Simulation summary

YSc2InN4 (No. 99), 5 GPa by revPBE => harmonic average of the effective mass of holes over crystal directions 0.396 m_0
ordered Sc0.4In0.2Al0.4N (No. 166), (0001) in-plane biaxial strain of +4.5% by PBEsol => harmonic average of the effective mass of holes over crystal directions 0.612 m_0, strain energy Es 60.93 meV atom⁻¹, direction-averaged in-plane stress σip (positive for tension) 19.64 GPa
ordered Sr0.5Ca0.5HfO3 (No. 121) by PBE => harmonic average of the effective mass of holes over crystal directions 1.082 m_0
ordered W0.25Mo0.75Se0.5Te1.5 (No. 44), +0.75% [001]/[100] shear strain by rVV10 (remark: doubtful) => harmonic average of the effective mass of holes over crystal directions 1.337 m_0
glaserite-type K3NaSe2O8 (P-3m1), +3% uniaxial strain along [1-100] by SCAN (remark: doubtful) => harmonic average of the effective mass of holes over crystal directions 4.150 m_0
W2MoO9 (Cmmm), -2.25% biaxial strain in the (001) plane, other dimensions held by r2SCAN (remark: doubtful) => harmonic average of the effective mass of holes over crystal directions 1.799 m_0
NaAuO (Cmme) by PBE (remark: doubtful) => harmonic average of the effective mass of holes over crystal directions 1.657 m_0
KAs4O6I (No. 191) by PBEsol => harmonic average of the effective mass of holes over crystal directions 0.826 m_0